DFT results

Task: estimate the B3LYP result for ErCl$_{3}$ in C2/m, #12 (remark: it relaxed far from the starting structure; 4f levels left out).
Answer: theoretical smallest direct gap 7.03 eV

Task: estimate the HSE06 result for K2CuGa3Se6 in C2/c.
Answer: theoretical smallest direct gap 2.30 eV

Task: estimate the HSE06 result for alunite (KAl$_{3}$(SO$_{4}$)$_{2}$(OH)$_{6}$).
Answer: theoretical smallest direct gap 8.20 eV

Task: estimate the vdW-DF2 result for cubic La$_{2}$O$_{3}$ in Ia$\bar{3}$, #206.
Answer: theoretical smallest direct gap 3.40 eV
When La2O3 (C-form, Ia-3) is measured, the optical gap is 5.6 eV (film, onset of strong absorption, UV absorption edge).